Simulation summary

We ran r²SCAN+rVV10 on a shorted FeCAP made of (111)-oriented Pca21 Hf0.5Zr0.5O2 and Ru(0001) electrodes (6 cation planes thick, ordered alloy, hcp Ru strained to fit the film, abrupt single-domain model, polarization counted from cubic fluorite, with Pt in place of the metal of the electrode's first plane at its top interface, polarized away from the top interface, at the interface that the polarization points toward) (remark: not checked against measurements) and found that its areal density of contacts from the film's Hf to the electrode's Ru is 13.3 per nm², its shortest length of contacts from the film's Hf to the electrode's Ru is 3.01 Å and its mean length of contacts from the film's Hf to the electrode's Ru is 3.31 Å. We ran r²SCAN+rVV10 on a shorted FeCAP made of (001)-oriented Pca21 Hf0.5Zr0.5O2 and (100)-oriented, oxygen-terminated RuO2 electrodes (8 cation planes thick, ordered alloy, rutile RuO2 strained to fit the film, abrupt single-domain model, polarization counted from cubic fluorite, with 1/2 O removed and 1/2 F added for each outermost cation at its top interface, polarized toward the top interface, at the interface that the polarization points toward) (remark: not checked against measurements; an electrode reconstructed; the film reconstructed here) and found that its areal density of contacts from the film's Hf to the electrode's Ru is 5.0 per nm², its shortest length of contacts from the film's Hf to the electrode's Ru is 2.66 Å, its mean length of contacts from the film's Hf to the electrode's Ru is 3.10 Å, its areal density of contacts from the film's Zr to the electrode's Ru is 7.6 per nm², its shortest length of contacts from the film's Zr to the electrode's Ru is 2.79 Å and its mean length of contacts from the film's Zr to the electrode's Ru is 3.26 Å.